According to transition-state theory on optB88-vdW//r2SCAN+rVV10 (no better than guessing on published processes), the initial uptake of Hf(NO3)4 with no inhibitor on WO$_3$ (amorphous, OH: 4.1 nm⁻², W native oxide model) vs SiO$_2$ (amorphous, OH: 4.1 nm⁻²) (precursor at 10 Pa) (remark: r2SCAN+rVV10 missed its lab check on sticking probabilities; first steps on ideal surfaces, not a film's selectivity; one patch of a glass that a learned potential made; the slab has a lower form; this approach missed its lab check on selectivity; uptake on oxidised W may be too high) has a lg of the uptake rate on surface-oxidised W relative to that on SiO$_2$, at 250 °C of 2.4 and a lg of the uptake rate on surface-oxidised W relative to that on SiO$_2$, at 350 °C of 3.0.